DFT results

We ran r2SCAN+rVV10 on FeAs2O (space group Pmc21) and found that its electron mass within layers is 0.46 m_e, its electron density of states mass is 0.50 m_e, its effective density of conduction states at 300 K is 8.9e+18 per cm³, its distance to the next conduction band of its spin is 0.28 eV, its hole mass is 3.6 m_e and its hole mass within layers is 4.3 m_e.
We ran r2SCAN+rVV10 on NbS2Cl2 (space group C2/m) and found that its electron mass within layers is 1.8 m_e, its electron density of states mass is 3.0 m_e, its effective density of conduction states at 300 K is 1.3e+20 per cm³, its distance to the next conduction band is 0.44 eV, its hole mass is 2.4 m_e and its hole mass within layers is 3.9 m_e.
When monoclinic InRuF₆ (space group C2/m, no. 12) is calculated with r2SCAN+rVV10, the electron mass within layers is 44 m_e, the electron density of states mass is 19 m_e, the effective density of conduction states at 300 K is 2.1e+21 per cm³, the distance to the next conduction band of its spin is 0.96 eV, the hole mass within layers is 47 m_e and the hole density of states mass is 28 m_e.
We ran r2SCAN+rVV10 on triclinic NpH₃CPO₅ (space group P-1, no. 2) and found that its electron mass within layers is 6.1 m_e, its electron density of states mass is 10 m_e, its effective density of conduction states at 300 K is 8.4e+20 per cm³, its distance to the next conduction band of its spin is 0.14 eV, its hole density of states mass is 41 m_e and its effective density of valence states at 300 K is 6.5e+21 per cm³.
We ran r2SCAN+rVV10 on orthorhombic lanthanum(III) iodide (space group Cmcm, no. 63) and found that its electron mass within layers is 1.4 m_e, its electron density of states mass is 1.4 m_e, its effective density of conduction states at 300 K is 4.3e+19 per cm³, its distance to the next conduction band is 0.17 eV, its hole mass is 0.69 m_e and its hole mass within layers is 0.53 m_e.
We ran r2SCAN+rVV10 on monoclinic PtGeSe₄ (space group C2/m, no. 12) and found that its electron mass within layers is 0.62 m_e, its electron density of states mass is 2.4 m_e, its effective density of conduction states at 300 K is 9.4e+19 per cm³, its distance to the next conduction band is 0.58 eV, its hole mass is 0.48 m_e and its hole mass within layers is 1.4 m_e.
When KPuSnS3 (space group P21/m) is calculated with r2SCAN+rVV10, the electron mass within layers is 6.9 m_e, the electron density of states mass is 8.0 m_e, the effective density of conduction states at 300 K is 5.7e+20 per cm³, the distance to the next conduction band of its spin is 0.00 eV, the distance to the conduction bottom of the other spin is 0.15 eV and the hole mass is 1.9 m_e.
We ran r2SCAN+rVV10 on monoclinic As₄Se₂S₃ (space group C2/c, no. 15) and found that its electron mass within layers is 0.54 m_e, its electron density of states mass is 1.8 m_e, its effective density of conduction states at 300 K is 6e+19 per cm³, its distance to the next conduction band is 0.19 eV, its hole mass is 0.73 m_e and its hole mass within layers is 0.51 m_e.
We ran r2SCAN+rVV10 on monocarboaluminate (Ca₄Al₂(CO₃)(OH)₁₂·5H₂O) and found that its electron mass within layers is 0.54 m_e, its electron density of states mass is 0.56 m_e, its effective density of conduction states at 300 K is 1e+19 per cm³, its distance to the next conduction band is 1.09 eV, its hole density of states mass is 22 m_e and its effective density of valence states at 300 K is 2.6e+21 per cm³.
We ran r2SCAN+rVV10 on triclinic C₂₀H₁₈CdN₂O₁₀ (space group P-1, no. 2) and found that its electron mass within layers is 7.1 m_e, its electron density of states mass is 4.9 m_e, its effective density of conduction states at 300 K is 2.7e+20 per cm³, its distance to the next conduction band is 0.29 eV, its hole mass is 4.4 m_e and its hole mass within layers is 3.0 m_e.
We ran r2SCAN+rVV10 on monoclinic barium pyroselenite (space group C2/c, no. 15) and found that its electron mass within layers is 2.0 m_e, its electron density of states mass is 2.6 m_e, its effective density of conduction states at 300 K is 1.1e+20 per cm³, its distance to the next conduction band is 0.56 eV, its hole mass is 1.5 m_e and its hole mass within layers is 3.9 m_e.
When CdSnSCl2 (space group Cmcm) is calculated with r2SCAN+rVV10, the electron mass within layers is 0.55 m_e, the electron density of states mass is 1.0 m_e, the effective density of conduction states at 300 K is 2.7e+19 per cm³, the distance to the next conduction band is 0.25 eV, the hole mass is 2.3 m_e and the hole mass within layers is 2.5 m_e.
We ran r2SCAN+U+rVV10 on Cr2BrCl3 (space group Pm) and found that its electron mass within layers is 1.7 m_e, its electron density of states mass is 4.0 m_e, its effective density of conduction states at 300 K is 2e+20 per cm³, its distance to the next conduction band of its spin is 0.03 eV, its hole mass is 3.7 m_e and its hole mass within layers is 3.4 m_e.
When monoclinic C₁₂H₉GdN₂O₈ (space group Cc, no. 9) is calculated with r2SCAN+rVV10, the electron mass within layers is 2.9 m_e, the electron density of states mass is 4.9 m_e, the effective density of conduction states at 300 K is 2.8e+20 per cm³, the distance to the next conduction band of its spin is 0.11 eV, the distance to the conduction bottom of the other spin is 0.01 eV and the hole mass is 6.3 m_e.
When La2SiO4I2 (space group P-1) is calculated with r2SCAN+rVV10, the electron mass within layers is 9.7 m_e, the electron density of states mass is 7.3 m_e, the effective density of conduction states at 300 K is 5e+20 per cm³, the distance to the next conduction band is 0.00 eV, the hole mass is 2.0 m_e and the hole mass within layers is 1.4 m_e.
When monoclinic Zn₂(O₂)F₄ (space group C2/m, no. 12) is calculated with r2SCAN+rVV10, the electron mass within layers is 18 m_e, the electron density of states mass is 8.6 m_e, the effective density of conduction states at 300 K is 6.3e+20 per cm³, the distance to the next conduction band of its spin is 0.01 eV, the hole density of states mass is 34 m_e and the effective density of valence states at 300 K is 5e+21 per cm³.
When triclinic C₁₄H₈N₂O₆U (space group P-1, no. 2) is calculated with r2SCAN+rVV10, the electron mass within layers is 15 m_e, the electron density of states mass is 11 m_e, the effective density of conduction states at 300 K is 9.6e+20 per cm³, the distance to the next conduction band is 0.02 eV, the hole mass is 13 m_e and the hole mass within layers is 14 m_e.
We ran r2SCAN+rVV10 on InAsS3 (space group Cmc21) and found that its electron mass within layers is 0.32 m_e, its electron density of states mass is 0.77 m_e, its effective density of conduction states at 300 K is 1.7e+19 per cm³, its distance to the next conduction band is 0.24 eV, its hole mass is 0.73 m_e and its hole mass within layers is 0.50 m_e.
When monoclinic Ge₂BrF₄ (space group C2, no. 5) is calculated with r2SCAN+rVV10, the electron mass within layers is 0.81 m_e, the electron density of states mass is 0.79 m_e, the effective density of conduction states at 300 K is 1.8e+19 per cm³, the distance to the next conduction band is 0.87 eV, the hole mass is 3.9 m_e and the hole mass within layers is 3.2 m_e.
We ran r2SCAN+rVV10 on monoclinic PdSnS₄ (space group P2/m, no. 10) and found that its electron mass within layers is 0.52 m_e, its electron density of states mass is 1.6 m_e, its effective density of conduction states at 300 K is 5.1e+19 per cm³, its distance to the next conduction band is 0.41 eV, its hole mass is 0.77 m_e and its hole mass within layers is 2.2 m_e.
When monoclinic Sb₃AsTe₆ (space group P2₁/m, no. 11) is calculated with r2SCAN+rVV10, the electron mass within layers is 0.17 m_e, the electron density of states mass is 0.28 m_e, the effective density of conduction states at 300 K is 3.8e+18 per cm³, the distance to the next conduction band is 0.20 eV, the hole mass is 0.84 m_e and the hole mass within layers is 0.80 m_e.
When monoclinic chromous iodide (space group C2/m, no. 12) is calculated with r2SCAN+U+rVV10, the electron mass within layers is 1.2 m_e, the electron density of states mass is 6.3 m_e, the effective density of conduction states at 300 K is 4e+20 per cm³, the distance to the next conduction band of its spin is 2.14 eV, the hole mass is 1.7 m_e and the hole mass within layers is 1.5 m_e.
When BiSF (space group Pnma) is calculated with r2SCAN+rVV10, the electron mass within layers is 0.35 m_e, the electron density of states mass is 1.2 m_e, the effective density of conduction states at 300 K is 3.4e+19 per cm³, the distance to the next conduction band is 0.00 eV, the hole mass is 0.90 m_e and the hole mass within layers is 0.88 m_e.
We ran r2SCAN+rVV10 on triclinic scandium thiophosphate (space group P-1, no. 2) and found that its electron mass within layers is 0.93 m_e, its electron density of states mass is 2.2 m_e, its effective density of conduction states at 300 K is 8e+19 per cm³, its distance to the next conduction band is 0.52 eV, its hole mass is 1.5 m_e and its hole mass within layers is 1.6 m_e.
We ran r2SCAN+rVV10 on monoclinic bismuth diselenide (space group C2/m, no. 12) and found that its electron mass within layers is 0.22 m_e, its electron density of states mass is 0.34 m_e, its effective density of conduction states at 300 K is 5e+18 per cm³, its distance to the next conduction band is 0.90 eV, its hole mass is 0.48 m_e and its hole mass within layers is 0.38 m_e.
When monoclinic dialuminum triselenide (space group P2₁/c, no. 14) is calculated with r2SCAN+rVV10, the electron mass within layers is 0.44 m_e, the electron density of states mass is 1.2 m_e, the effective density of conduction states at 300 K is 3.5e+19 per cm³, the distance to the next conduction band is 0.00 eV, the hole mass is 3.3 m_e and the hole mass within layers is 2.3 m_e.
We ran r2SCAN+U+rVV10 on V2WBr12 (space group C2/m) and found that its electron mass within layers is 1.1 m_e, its electron density of states mass is 3.0 m_e, its effective density of conduction states at 300 K is 1.3e+20 per cm³, its distance to the next conduction band of its spin is 0.04 eV, its distance to the conduction bottom of the other spin is 0.05 eV and its hole mass is 2.0 m_e.
We ran r2SCAN+U+rVV10 on monoclinic CrHBr₄ (space group C2/c, no. 15) and found that its electron mass within layers is 2.3 m_e, its electron density of states mass is 4.0 m_e, its effective density of conduction states at 300 K is 2e+20 per cm³, its distance to the next conduction band of its spin is 0.00 eV, its distance to the conduction bottom of the other spin is 1.30 eV and its hole mass is 4.4 m_e.
When LiCe2Br6 (space group C2/m) is calculated with r2SCAN+rVV10, the electron mass within layers is 18 m_e, the electron density of states mass is 12 m_e, the effective density of conduction states at 300 K is 1.1e+21 per cm³, the distance to the next conduction band of its spin is 0.00 eV, the distance to the conduction bottom of the other spin is 0.21 eV and the hole mass is 15 m_e.
When InVTe2O8 (space group P21/c) is calculated with r2SCAN+rVV10, the electron mass within layers is 6.3 m_e, the electron density of states mass is 4.2 m_e, the effective density of conduction states at 300 K is 2.2e+20 per cm³, the distance to the next conduction band is 0.00 eV, the hole mass is 7.3 m_e and the hole mass within layers is 8.5 m_e.
We ran r2SCAN+rVV10 on PaS3 (space group P21/m) and found that its electron mass within layers is 3.8 m_e, its electron density of states mass is 11 m_e, its effective density of conduction states at 300 K is 8.6e+20 per cm³, its distance to the next conduction band is 0.00 eV, its hole mass is 1.9 m_e and its hole mass within layers is 1.8 m_e.
We ran r2SCAN+rVV10 on orthorhombic C₃H₃F₃NNaO₃S (space group Pnma, no. 62) and found that its electron mass within layers is 4.2 m_e, its electron density of states mass is 4.9 m_e, its effective density of conduction states at 300 K is 2.7e+20 per cm³, its distance to the next conduction band is 0.00 eV, its hole mass is 7.2 m_e and its hole mass within layers is 4.8 m_e.